DFT results

When a rhodium interstitial (Rh_i) in wurtzite GaN (P6_3mc) (charge 0, spin 1/2, about C1 symmetry, nucleus: N with 4 Ga at 1.91 to 2.12 Å and 1 Rh at 2.29 Å, 2.29 Å from the atom with the most spin) is calculated with r2SCAN on HSE06 geometries, the quadrupole coupling eQVzz/h of ¹⁴N is 0.92 MHz and the net spin on the atom (in its Voronoi cell) is 0.070 electrons.
When Pd on Al's site in wurtzite AlN (P63mc) (charge 0, spin 3/2, about C3v symmetry, nucleus: N with 3 Al at 1.86 to 1.88 Å and 1 Pd at 2.08 Å, 2.08 Å from the atom with the most spin, mean of 4 alike) is calculated with r2SCAN on HSE06 geometries, the quadrupole coupling eQVzz/h of ¹⁴N is 2.25 MHz and the net spin on the atom (in its Voronoi cell) is 0.325 electrons.
When N on As's site next to interstitial H in zinc-blende GaAs (F-43m) (charge 0, spin 1/2, about C3v symmetry, nucleus: N with 1 H at 1.04 Å and 3 Ga at 2.05 Å, part of the defect, 3.23 Å from the atom with the most spin) is calculated with r2SCAN on HSE06 geometries, the quadrupole coupling eQVzz/h of ¹⁴N is -0.07 MHz and the net spin on the atom (in its Voronoi cell) is 0.076 electrons.
We ran r2SCAN on HSE06 geometries on cobalt replacing boron (Co_B) in BN (F-43m) (charge -1, spin 3/2, about Td symmetry, nucleus: N with 3 B at 1.50 Å and 1 Co at 1.82 Å, 1.82 Å from the atom with the most spin, mean of 4 alike) and found that its quadrupole coupling eQVzz/h of ¹⁴N is -2.02 MHz and its net spin on the atom (in its Voronoi cell) is 0.107 electrons.